DFT results

With HISS, we obtain for Cs2GeCl5Br (space group I4mm) a lowest optical phonon at the zone centre (negative if imaginary) of 42.91 cm⁻¹.
Calculations on C40 moly disilicide with PBEsol yield a lowest optical phonon at the zone centre (negative if imaginary) of 193.4 cm⁻¹.
Calculations on TaNb3C2P2 (space group P3m1) with PET-MAD-S 1.6 (machine-learned potential) yield a lowest optical phonon at the zone centre (negative if imaginary) of 100.8 cm⁻¹.
Calculations on ordered In0.25Al0.75Sb (space group P3m1, no. 156) with PBEsol yield a lowest optical phonon at the zone centre (negative if imaginary) of 31.29 cm⁻¹.